Calculated properties

GGA-PBEsol gives Cl on the F site in fluorite CaF2 (1/32 substitution) a substitution energy of 3.31 eV. GGA-PBE gives GeSi2C2Sn [No. 119] a formation enthalpy of 0.47 eV per atom. Experimentally, AlCo (Pm-3m) has a formation enthalpy of -26.4 kcal/mol (CsCl type). GGA-PBEsol predicts that β-AlCo (remark: doubtful: it includes the strain energy of another functional's geometry) has a formation enthalpy of -0.61 eV per atom. r²SCAN predicts that CoNi2Si6 [Immm] has an average DOS within approximately ±0.2 eV of the Fermi level of 0.126 states/eV per atom. GGA-PBE predicts that Na3SbSe3S [R3m] has a formation enthalpy of -0.74 eV per atom. rev-vdW-DF2 gives a 2D form of Sn3Ge5S4Se4 [No. 6] (1L) (remark: doubtful) a valence band maximum below the vacuum level of 4.91 eV. BLYP predicts that Cu on the Mg site (site 2 of 2) in ZrMg4N4 [No. 215] (1/16 substitution) (remark: doubtful: it includes the strain energy of another functional's geometry) has a substitution energy of 2.09 eV. r2SCAN+rVV10 gives the (0001) facet of A-La2O3 (d_slab = 12.4 Å) (remark: doubtful: it includes the strain energy of another functional's geometry) a surface formation energy of 0.98 J m⁻². GGA-PBEsol gives FeSc5HfSb2 [No. 38] a volumetric mass density of 6.245 g/cm³, an average nearest-neighbor distance of 2.775 Å, an a-axis length of 3.773 Å, a lattice constant b of 13.06 Å, a lattice parameter c of 7.581 Å and a mean Sc–neighbor distance (2 nearest neighbors) of 2.757 Å. GGA-PBE gives the (001) surface of FeSe2 [Pa-3] (5.7 Å film) (remark: doubtful: it includes the strain energy of another functional's geometry) a surface formation energy of 1.02 J m⁻². PET-OMAD-S (machine-learned potential) predicts that Al4Pt [No. 87] has an atomic volume of 15.1 Å^3/atom. PBEsol+D3 predicts that Li4NF [I41/a] has a minimum optical phonon frequency ω_min at the Γ point (imaginary modes negative) of 122.5 cm⁻¹. PET-OMat-S (machine-learned potential) predicts that AlGa3N3P [No. 8] has an atomic volume of 13.5 Å^3/atom. GGA-PBE gives a sheet of BiSb3SeSTe4 a m_e* of 0.10 m₀. GGA-PBEsol gives In substituting for Zn in Zn2Al3 [C2/m] (1 in 14) a substitution energy of 0.57 eV. PW91 gives the (001) facet of B20 CoSi [No. 198] (d_slab = 6.6 Å) (remark: doubtful: it includes the strain energy of another functional's geometry) a surface formation energy of 1.83 J m⁻².